Calculated properties

| Compound | Symmetry | Case | Functional | Remark | Result |
|---|---|---|---|---|---|
| L21 FeCo$_{2}$Ga | - | Pd dopant on a Co site, 1 in 16 | SevenNet-0 (machine-learned potential) | - | substitution energy 0.03 eV |
| InAlTe$_{3}$ | R3m, No. 160 | Ga dopant on an Al site, 1 in 7 | r²SCAN+SOC | doubtful: it includes the strain energy of another functional's geometry | substitution energy -0.30 eV |
| HfFeRhIn | F$\bar{4}$3m, No. 216 | neutral Rh-site vacancy, 32-atom cell | r²SCAN | - | mean radial displacement of the defect's first coordination shell (positive outward) -0.062 Å; largest displacement of a host atom 0.117 Å |
| La2InGe | Amm2 | - | LDA | doubtful: it includes the strain energy of another functional's geometry | enthalpy of formation -0.67 eV/atom |
| NiV2Se4 | C2/m | (010) surface, 6.7 Å film | r²SCAN+rVV10 | - | density of states within about 0.2 eV of the Fermi energy 0.840 states/eV per atom |
| CsKCd$_{2}$Sb$_{2}$(11$\bar{2}$0) | P$\bar{3}$m1, No. 164 | 9.6 Å film | TASK | - | E$_{vac}$ − E$_{CBM}$ 1.84 eV |
| Cd$_{8}$Zr$_{3}$TiO$_{16}$ | P2, No. 3 | - | PBEsol | - | enthalpy of formation -2.06 eV/atom |
| KCaBiI$_{6}$(11$\bar{2}$0) | P312, No. 149 | 3.9 Å film | HSE12s | - | calculated electronic band gap 2.83 eV |
| Sr2Cu4GeAs3 | P-4m2 | neutral As vacancy (5-fold site), 30-atom cell, from the pure elements | r²SCAN | - | energy of formation 3.04 eV |
| Ti$_{6}$AuAs$_{2}$ | P$\bar{6}$2m, No. 189 | - | HSE06 | doubtful: it includes the strain energy of another functional's geometry | enthalpy of formation -0.69 eV/atom |
| Sc$_{8}$Hf$_{2}$Zr | P$\bar{1}$, No. 2 | - | r²SCAN | - | enthalpy of formation 0.06 eV/atom |
| Pt$_{3}$CuAl$_{2}$ | P4/mmm, No. 123 | Ag dopant on a Cu site, 1 in 4 | BEEF-vdW | - | density of states within about 0.4 eV of the Fermi energy 0.313 states/eV per atom |
| NbW$_{3}$S$_{6}$Te$_{2}$ | P3m1, No. 156 | N dopant on a S site (site 2 of 6), 1 in 18 | r²SCAN+D3(BJ) | - | unit-cell parameter a 3.287 Å; lattice parameter c 25.38 Å; average distance from the dopant site to its 3 nearest neighbors 1.998 Å; relative change in volume per atom -0.462 % |
| LiAg$_{4}$Cu | Amm2, No. 38 | - | HSE06 | - | V/N 16.5 Å^3/atom |
| TaRhAl$_{2}$(110) | P4/mmm, No. 123 | 12.4 Å film | HSE06 | - | calculated electronic band gap 0.00 eV |
| In$_{4}$Al$_{3}$N$_{7}$ | I$\bar{4}$m2, No. 119 | - | HSE06 | - | calculated largest energy gap near the Fermi level 1.859 eV; calculated HOMO-LUMO energy gap ΔE$_{HL}$ 1.859 eV |